Compound & Space group & Case & Theory & Remark & Calculated band gap [eV] \\
\hline
tetragonal CuIn$_3$Sb$_2$Se$_2$ & P$\bar{4}$m2, No. 115 & - & PBE0 & doubtful: the run may have ended in a false, metastable or unconverged electronic or spin state & 0.00 \\
monoclinic Fe$_2$MnPd$_2$Pt & C2/m, No. 12 & on the lattice of MnFe2PtNi2 & r2SCAN-L & - & 0.00 \\
TiSn3S6Se2 & R-3m & - & AM05 & - & 0.26 \\
MgCu2Zn6 & C2/m & on the lattice of MgAu2Zn6 & r2SCAN meta-GGA & - & 0.00 \\